First-principles data

At the PET-OMat-S (machine-learned potential) level, ZnGeN₂ in R-3m shows a frequency of the lowest Γ-point optical mode (negative values denote imaginary frequencies) of 87.17 1/cm.
At the MACE-MPA-0 (machine-learned potential) level, La2LuAlO6 in P-6m2 shows a frequency of the lowest Γ-point optical mode (negative values denote imaginary frequencies) of -173.3 1/cm.
At the DFT (LDA) level, VPBr in P-6m2 shows a frequency of the lowest Γ-point optical mode (negative values denote imaginary frequencies) of 42.94 1/cm.
According to DFT (PBEsol), orthorhombic La₂Ti₂O₇ in Cmc2₁ (-1% biaxial strain in the (010) plane) has a frequency of the lowest Γ-point optical mode (negative values denote imaginary frequencies) of 44.57 1/cm.